Formula; Symmetry; Case; Method; Remark; Result
In4AlP4As; Imm2, No. 44; -; DFT (PBEsol); -; hole mass (harmonic mean over directions) 0.140 m_e
Cs2AgGaCl6; P-3m1, No. 164; -; PBE+D3(BJ); doubtful; hole mass (harmonic mean over directions) 4.355 m_e
GeSi5N8; Pm, No. 6; (100) biaxial strain, ε = -1.5%; GFN1-xTB (tight binding); -; "hole mass (harmonic mean over directions) 1.831 m_e; energy relative to the unstrained cell 5.472 meV/atom; mean in-plane stress, positive in tension -5.118 GPa"
cation-ordered wurtzite Zn3WN4; -; (100) biaxial strain, ε = -1.2%; DFT (PBEsol); -; "hole mass (harmonic mean over directions) 1.346 m_e; energy relative to the unstrained cell 2.931 meV/atom; mean in-plane stress, positive in tension -3.050 GPa"
Pb2SnTiO6; Pmm2, No. 25; [100], [001] shear strain component = +4.5%; DFT (PBEsol); doubtful; hole mass (harmonic mean over directions) 0.586 m_e
WMoTeSe3; P1, No. 1; +1% [001] uniaxial strain; GLLB-SC; -; hole mass (harmonic mean over directions) 1.090 m_e
HfZr2TiO8; I-42m, No. 121; +0.8% [001] uniaxial strain; DFT (r2SCAN); -; hole mass (harmonic mean over directions) 1.732 m_e
Al4PAsSb2; Cm, No. 8; (100) biaxial strain, ε = +1%; DFT (PBEsol); -; "hole mass (harmonic mean over directions) 0.204 m_e; energy relative to the unstrained cell 2.018 meV/atom; mean in-plane stress, positive in tension 1.293 GPa"
Rb2PbSeSO6; R-3m, No. 166; -; DFT (PBE); -; hole mass (harmonic mean over directions) 7.453 m_e
cubic potassium hexabromoplatinate(IV); -; -; DFT (PBEsol); doubtful; hole mass (harmonic mean over directions) 0.982 m_e
sodium lanthanum titanate; P4/mmm, No. 123; in the unit cell of NaLaZr2O6; LAK; doubtful; hole mass (harmonic mean over directions) 1.411 m_e
CaCdZn2O4; Amm2; -1.5% biaxial strain in the (010) plane; DFT (r2SCAN); -; hole mass (harmonic mean over directions) 0.758 m_e
HfZrGe2O8; I-4, No. 82; -; DFT (PBE); doubtful; hole mass (harmonic mean over directions) 1.458 m_e
LaFeLu2O6; Amm2, No. 38; -; DFT (PBE); doubtful; hole mass (harmonic mean over directions) 2.581 m_e
Li2Sr2PAs; Pmm2; -; DFT (PBE); -; "hole mass (harmonic mean over directions) 0.547 m_e; shear modulus (Hill average) 28.03 GPa; Young's modulus (Hill average) 68.27 GPa; Poisson's ratio (Hill average) 0.218; longitudinal speed of sound in a polycrystal 4.734 km/s"
Al4Se3S; P3m1; -; PBE+D3(BJ); -; "hole mass (harmonic mean over directions) 0.462 m_e; shear modulus (Hill average) 18.82 GPa; Young's modulus (Hill average) 47.12 GPa; elastic constant C11 96.61 GPa; elastic constant C12 25.79 GPa"
lanthanum yttrium oxide; P3m1, No. 156; -; revPBE; doubtful; hole mass (harmonic mean over directions) 1.184 m_e
In2GaAlO6; P-6m2, No. 187; -; DFT (PBEsol); doubtful; hole mass (harmonic mean over directions) 1.802 m_e
W2SSe3; Pmn21; -2.25% biaxial strain in the (001) plane; DFT (LDA); -; hole mass (harmonic mean over directions) 0.937 m_e
Sr2HfSnO6; I4/m, No. 87; -; mBJ; doubtful; hole mass (harmonic mean over directions) 2.721 m_e
SnSiO4; I-4, No. 82; (110) biaxial strain, ε = +0.5%; DFT (PBEsol); doubtful; hole mass (harmonic mean over directions) 4.617 m_e
LiCuIn2S4; I-4; -; DFT (r2SCAN); -; hole mass (harmonic mean over directions) 0.595 m_e
cadmium iodide; -; freestanding sheet, strained +2% along both in-plane axes; DFT (PBEsol); -; "hole mass (harmonic mean over directions) 0.634 m_e; energy relative to the unstrained cell 4.366 meV/atom; mean in-plane stress, positive in tension 0.663 N/m"
InGa3Al2As6; C2; +1.8% shear strain between [001] and [010]; DFT (PBE); -; "hole mass (harmonic mean over directions) 0.092 m_e; energy relative to the unstrained cell 1.170 meV/atom; shear stress 0.846 GPa"